Calculated properties

* SbO2F (P21/c): r2SCAN+rVV10 shear modulus 44 GPa, Young's modulus 108 GPa
* Ba3Ni2O4(PO4)2 (C2/m): r2SCAN+U energy of formation -2.3 eV/atom
* K$_6$VAsTe$_3$ (P6$_3$mc, hexagonal), double counting: following, kelvin: 600: PBEsol+DMFT at 600 K magnetic ions' share of the states at the poorer edge of the gap by DMFT, taken as 0 if there is no gap or a wide band sets it 52 %
* Zr$_2$TiO$_3$ (P$\bar{6}$2m, hexagonal): r2SCAN+U shear modulus 127 GPa, Young's modulus 318 GPa
* SrB$_2$C$_6$ (P6/mmm, hexagonal), temperature: 300, doping: 20: a constant relaxation time in r2SCAN with spin-orbit coupling Seebeck coefficient with 10²⁰ electrons per cm³ at 300 K from the bands alone -5 μV/K, Seebeck coefficient with 10²⁰ holes per cm³ at 300 K from the bands alone 8 μV/K
* BaPtSi (I4$_1$md, tetragonal): GGA-PBE density 7.91 g/cm³, cohesive energy 4.76 eV/atom, states at Fermi level 0.40 per eV per atom
* Ba$_3$Pd$_2$O$_4$Br$_2$ (I4/mmm, tetragonal): rev-vdW-DF2 energy of formation -1.9 eV/atom
* Na2(HF)4F2·H2O (C2): r2SCAN+rVV10 net moment 0.0 μB/atom
* (S$_2$Cl$_3$)$_2$(SO$_4$) (C2, monoclinic): PBE+D3 energy of formation -0.5 eV/atom
* Li$_2$CrH$_7$ (I4/mmm, tetragonal): r²SCAN density 1.79 g/cm³, cohesive energy 2.41 eV/atom
* RbLuW$_2$O$_8$ (C2/c, monoclinic): HSE06 volume 13 Å³/atom
* BaEuSn2O6 (Cmmm): r²SCAN energy of formation -2.4 eV/atom